Simulation summary

compound  space group  functional  ionisation energy [eV]
Cu2In2O5(110) surface  Pna2_1  r2SCAN+U+rVV10  5.2